amorphous SiO₂ with 4.1×10¹⁴ OH/cm², reaction O-[C4H12NSi]* + TiCl4 → O-TiCl3* + [C4H12NSi]Cl at a full inhibitor layer of bis(dimethylamino)dimethylsilane (bound by SiMe2(NMe2)2 + H* → SiC4H12N* + C2H7N; 2.1 per nm²), 1.45 nm² supercell, gas pressure 10 Pa / transition-state theory on optB88-vdW//r²SCAN+rVV10 (remark: not checked against measurements; one patch of a glass that a learned potential made; the slab has a lower form; with estimated vibrations) / lg(k/s⁻¹) for the reaction starting from the adsorbed state, 250 °C -3.1